DFT results

* In4MnMgSe8 in R3m, no. 160, P dopant on a Se site (next to 4 In), 1 of 16 replaced: DFT (r2SCAN) (remark: not the ground state) near-Fermi-level density of states (DOS, window half-width ≈ 0.4 eV) 0.162 states/eV per atom, near-EF spin polarization 86.15 %, net spin magnetization integrated over the cell 8.997 μ_B, largest atomic spin magnetic moment 4.339 μ_B
* Fe8NbMg3 in Cm, no. 8: DFT (r2SCAN) cell length a 8.514 Å, cell parameter along the b axis 4.916 Å, length of lattice vector c 8.514 Å
* Cu4Au2Pt3 in C2/m, no. 12, (100) surface, 4.0 Å thin film: DFT (PBEsol) specific surface energy 1.9 J/m²
* Ca4MgAu in F-43m, In substituting for Mg, 1 in 4: r²SCAN+D3(BJ)-ATM+SOC near-Fermi-level density of states (DOS, window half-width ≈ 0.4 eV) 0.803 states/eV per atom
* Sn3GeS3Se5 in Pm, no. 6, Ta dopant on a Sn site (next to 2 S and 4 Se), 1 of 6 replaced: rVV10 (remark: doubtful) net spin magnetization integrated over the cell 0.223 μ_B, largest atomic spin magnetic moment 0.040 μ_B
* silicon monotelluride in C2, no. 5, freestanding sheet, 2-layer: DFT (LDA) CBM depth below vacuum 3.8 eV
* NaBaHgBi in F-43m: hybrid DFT (HSE06) cell length a 8.160 Å, mass per unit volume 6.966 g/cm^3, average nearest-neighbour interatomic distance 3.534 Å, separation of the closest pair of atoms 3.534 Å
* L21 AlCu2Ti, Cr dopant on a Ti site, 1 of 8 replaced: hybrid DFT (HSE06) substitution energy 0.9 eV